According to PBEsol+D3(BJ), Li2AgBiI6 [R3] has a directionally averaged hole effective mass (harmonic mean) of 1.726 m₀.